wurtzite AlN (P6_3mc, hexagonal), Ga–Zr complex (Ga(Al)–Zr(Al)), charge 0, spin 1/2, about Cs symmetry, nucleus: Al with 4 N at 1.85 to 1.90 Å, 3.21 Å from the atom with the most spin, mean of 2 alike | DD-PBE0 on HSE06 geometries (remark: the sign means little, as η is near 1) | ²⁷Al nuclear quadrupole coupling constant (NQCC): 2.28 MHz
sapphire (Al2O3), C–Ca complex (C(Al)–Ca(Al)), charge -1, spin 1/2, about C1 symmetry, nucleus: Al with 6 O at 1.83 to 1.97 Å, 2.7 Å from the atom with the most spin | r2SCAN on HSE06 geometries (remark: the sign means little, as η is near 1) | ²⁷Al nuclear quadrupole coupling constant (NQCC): -1.18 MHz